First-principles data

orthorhombic In$_{3}$Ir$_{2}$Ba in Cmcm | r²SCAN+rVV10 | formation energy from the elements -0.4 eV atom⁻¹
Ag2MoO4 in Fd-3m | r2SCAN | formation energy from the elements -1.3 eV atom⁻¹ [measured: formation enthalpy -840.6 kJ/mol (298.15 K)]
half-Heusler MgLiP in F-43m | r2SCAN | formation energy from the elements -0.5 eV atom⁻¹
tetragonal MgNa$_{2}$H$_{4}$ in I4/mmm | r²SCAN+rVV10 | formation energy from the elements -0.3 eV atom⁻¹
MnRhAs in P-62m | r2SCAN | formation energy from the elements -0.5 eV atom⁻¹
tetragonal BeLiAs in P4/nmm | r2SCAN | formation energy from the elements -0.6 eV atom⁻¹
hexagonal In$_{3}$Zr$_{3}$Hf$_{2}$ in P6$_{3}$/mcm, no spin | r2SCAN | formation energy from the elements -0.3 eV atom⁻¹
Er2Cu(SeO4)2(TeO3)2 in P-1 | r²SCAN+U | formation energy from the elements -1.8 eV atom⁻¹
orthorhombic RuNbB$_{3}$ in Cmcm | r2SCAN | formation energy from the elements -0.6 eV atom⁻¹
Zr2IrAl3 in P63/mmc | r2SCAN | formation energy from the elements -0.8 eV atom⁻¹
YF3 in Pm-3m | r²SCAN+rVV10 | formation energy from the elements -4.4 eV atom⁻¹ [measured: YF3 (Pnma): formation enthalpy -1718.4 kJ/mol (298 K)]
orthorhombic AgBa$_{2}$O$_{3}$ in Immm | HSE06 | formation energy from the elements -1.8 eV atom⁻¹
tetragonal Sn$_{2}$TiO$_{6}$ in P4$_{2}$/mnm | r2SCAN | formation energy from the elements -2.3 eV atom⁻¹
monoclinic BiCsO$_{2}$ in C2/c | r²SCAN+rVV10 | formation energy from the elements -1.5 eV atom⁻¹
tetragonal CrFeTeO$_{6}$ in P4$_{2}$nm | r2SCAN | formation energy from the elements -1.7 eV atom⁻¹
monoclinic SnBa$_{2}$S$_{4}$ in P2$_{1}$/c | HSE06 | formation energy from the elements -1.6 eV atom⁻¹